Computed values

| formula | space group | system | theory | remark | result |
|---|---|---|---|---|---|
| MoPd | No. 51 | +3% equibiaxial strain in (100) | PBEsol | - | density of states within about 0.2 eV of the Fermi level 0.848 states/eV per atom; mean Fermi velocity 3.436 10⁵ m/s; energy relative to the unstrained cell 36.60 meV/atom; mean in-plane stress, positive in tension 12.34 GPa |
| IrPt3 | No. 129 | - | RPA@r2SCAN | doubtful: it includes the strain energy of another functional's geometry | energy of formation 0.02 eV/atom |
| Co7Pd | P-6m2 | - | BEEF-vdW | - | computed band gap 0.00 eV |
| Ag2BiSbO4 | No. 5 | - | r²SCAN | without LO-TO splitting | top optical phonon 629 cm-1 |